First-principles data

- CaPtGe2 (No. 71), conduction electrons: HSE06 + spin-orbit coupling Seebeck coefficient at 300 K (doping 1e+18 per cm³) -4 μV/K, Seebeck coefficient at 300 K (doping 1e+19 per cm³) -4 μV/K, Seebeck coefficient at 300 K (doping 1e+21 per cm³) -2 μV/K
- CoInTeO6 (No. 149): GW (G0W0@r²SCAN) theoretical least direct gap 3.18 eV, theoretical band gap with spin-orbit coupling 2.90 eV, theoretical least direct gap with spin-orbit coupling 3.17 eV
- GdNi2Hg (No. 51): r²SCAN field gradient Vzz (Hg) -16.6 ×10²¹ V/m², field gradient's asymmetry (Hg) 0.91
- hcp Y: vdW-DF2 elastic constant C12 25.7 GPa; vs observed: C12 29.2 GPa (α, single crystal)
- ordered Cd0.2Zn0.8Se (No. 119): r²SCAN rms displacement along one axis at 0 K (Cd) 0.046 Å, rms displacement along one axis at 0 K (Zn) 0.049 Å, rms displacement along one axis at 0 K (Se) 0.043 Å
- AuSnGeAs (No. 160): r²SCAN+rVV10 field gradient Vzz (Au) -31.4 ×10²¹ V/m², field gradient's asymmetry (Au) 0.00, quadrupole coupling size (Au) 415 MHz, highest NQR line (Au) 208 MHz
- Na3AuO2 (No. 136): r²SCAN field gradient Vzz (Au) -54.4 ×10²¹ V/m², field gradient's asymmetry (Au) 0.05, quadrupole coupling size (Au) 720 MHz, highest NQR line (Au) 360 MHz
- Ba3SrTa2O9 (P63/m), electrons: r²SCAN + spin-orbit coupling highest power factor over relaxation time (900 K) 15 ×10¹⁰ W/(m K² s)